Simulation summary

Within DFT-r2SCAN, gamma-CuI [F-43m] is found to have a second-order elastic constant C33 of 55.9 GPa, a second-order elastic constant C44 of 22.8 GPa and a second-order elastic constant C66 of 22.8 GPa. In the lab, CuI (F-43m) shows a C44 of 18.2 GPa (sphalerite).

Within r2SCAN0, orthorhombic CaZn2 [Imma, orthorhombic] is found to have a G (polycrystalline average) of 27.6 GPa, a polycrystalline Young's modulus E of 69.3 GPa, an effective isotropic Poisson ratio of 0.255, a second-order elastic constant C11 of 118 GPa, a second-order elastic constant C12 of 10.3 GPa and a second-order elastic constant C13 of 31.2 GPa.